Calculated properties

Q: What does r²SCAN give for Cr5N6 (chromium nitride) (space group No. 193)?
A: The small-sphere absorption in water over the 400–700 nm range is 9.4 μm²/μm³ and the small-sphere absorption in water over the 700–1350 nm range is 2.3 μm²/μm³.

Q: What does r²SCAN give for Ti8NiPd3 intermetallic (space group No. 123)?
A: The small-sphere absorption in water over the 400–700 nm range is 15 μm²/μm³ and the small-sphere absorption in water over the 700–1350 nm range is 3.9 μm²/μm³.

Q: What does r²SCAN give for BaMgAu2Al intermetallic (space group No. 119)?
A: The small-sphere absorption in water over the 400–700 nm range is 23 μm²/μm³ and the small-sphere absorption in water over the 700–1350 nm range is 4.7 μm²/μm³.

Q: What does r²SCAN give for Hf2V2GeSi (space group No. 99)?
A: The small-sphere absorption in water over the 400–700 nm range is 13 μm²/μm³ and the small-sphere absorption in water over the 700–1350 nm range is 4.5 μm²/μm³.

Task: estimate the r²SCAN result for ScZn4Ga2 (space group Cmmm).
Answer: small-sphere absorption in water over the 400–700 nm range 10 μm²/μm³ and small-sphere absorption in water over the 700–1350 nm range 4.3 μm²/μm³

Task: estimate the r²SCAN result for TiFe2Ni intermetallic (space group No. 123).
Answer: small-sphere absorption in water over the 400–700 nm range 10 μm²/μm³ and small-sphere absorption in water over the 700–1350 nm range 3.5 μm²/μm³

Task: estimate the r²SCAN result for LaYSc2Se4 (lanthanum yttrium scandium selenide) (space group No. 10).
Answer: small-sphere absorption in water over the 400–700 nm range 40 μm²/μm³ and small-sphere absorption in water over the 700–1350 nm range 11 μm²/μm³

Task: estimate the r²SCAN result for Ba2Mg3In4Al intermetallic (space group No. 115).
Answer: small-sphere absorption in water over the 400–700 nm range 14 μm²/μm³ and small-sphere absorption in water over the 700–1350 nm range 7.1 μm²/μm³

Task: estimate the r²SCAN result for Sc6GeSe2S3 (space group No. 12).
Answer: small-sphere absorption in water over the 400–700 nm range 20 μm²/μm³ and small-sphere absorption in water over the 700–1350 nm range 18 μm²/μm³

Q: What does r²SCAN give for Cr3Mn (space group P4/mmm)?
A: The small-sphere absorption in water over the 400–700 nm range is 9.5 μm²/μm³ and the small-sphere absorption in water over the 700–1350 nm range is 5.5 μm²/μm³.

Task: estimate the r²SCAN result for Zr3NiSi3 (zirconium nickel silicide) (space group No. 12).
Answer: small-sphere absorption in water over the 400–700 nm range 13 μm²/μm³ and small-sphere absorption in water over the 700–1350 nm range 5.1 μm²/μm³

Q: What does r2SCAN+rVV10 give for Mg3In4Bi5 (space group C2/m)?
A: The small-sphere absorption in water over the 400–700 nm range is 11 μm²/μm³ and the small-sphere absorption in water over the 700–1350 nm range is 3.5 μm²/μm³.

Task: estimate the r²SCAN result for V2Co9Ni intermetallic (space group No. 123).
Answer: small-sphere absorption in water over the 400–700 nm range 8.6 μm²/μm³ and small-sphere absorption in water over the 700–1350 nm range 2.7 μm²/μm³

Q: What does r²SCAN give for LaNi3Ga intermetallic (space group No. 74)?
A: The small-sphere absorption in water over the 400–700 nm range is 19 μm²/μm³ and the small-sphere absorption in water over the 700–1350 nm range is 4.1 μm²/μm³.

Q: What does r²SCAN give for C15 CaPd2 (space group No. 227)?
A: The small-sphere absorption in water over the 400–700 nm range is 22 μm²/μm³ and the small-sphere absorption in water over the 700–1350 nm range is 4.3 μm²/μm³.

Task: estimate the r²SCAN result for Zr5Ni4P4 (zirconium nickel phosphide) (space group No. 87).
Answer: small-sphere absorption in water over the 400–700 nm range 14 μm²/μm³ and small-sphere absorption in water over the 700–1350 nm range 6.1 μm²/μm³

Q: What does r²SCAN give for Ca2NiAl3 (space group R-3m)?
A: The small-sphere absorption in water over the 400–700 nm range is 23 μm²/μm³ and the small-sphere absorption in water over the 700–1350 nm range is 5.5 μm²/μm³.

Task: estimate the r²SCAN result for YAu2Zn6 intermetallic (space group No. 123).
Answer: small-sphere absorption in water over the 400–700 nm range 13 μm²/μm³ and small-sphere absorption in water over the 700–1350 nm range 3.6 μm²/μm³

Task: estimate the r²SCAN result for SmCo2B2 (space group I4/mmm).
Answer: small-sphere absorption in water over the 400–700 nm range 20 μm²/μm³ and small-sphere absorption in water over the 700–1350 nm range 5.6 μm²/μm³

Q: What does r²SCAN give for Zr2Rh2Ge (zirconium rhodium germanide) (space group No. 15)?
A: The small-sphere absorption in water over the 400–700 nm range is 13 μm²/μm³ and the small-sphere absorption in water over the 700–1350 nm range is 4.3 μm²/μm³.

Q: What does r²SCAN give for Ta3Mo2Pt intermetallic (space group No. 123)?
A: The small-sphere absorption in water over the 400–700 nm range is 11 μm²/μm³ and the small-sphere absorption in water over the 700–1350 nm range is 3.2 μm²/μm³.

Q: What does r²SCAN give for Sr2Ag7In (space group P-4m2)?
A: The small-sphere absorption in water over the 400–700 nm range is 36 μm²/μm³ and the small-sphere absorption in water over the 700–1350 nm range is 3.3 μm²/μm³.

Q: What does r²SCAN give for Mg3IrZn8 intermetallic (space group No. 160)?
A: The small-sphere absorption in water over the 400–700 nm range is 9.8 μm²/μm³ and the small-sphere absorption in water over the 700–1350 nm range is 3.1 μm²/μm³.

Task: estimate the r²SCAN result for Ba2CuGa (space group P21/m).
Answer: small-sphere absorption in water over the 400–700 nm range 22 μm²/μm³ and small-sphere absorption in water over the 700–1350 nm range 6.4 μm²/μm³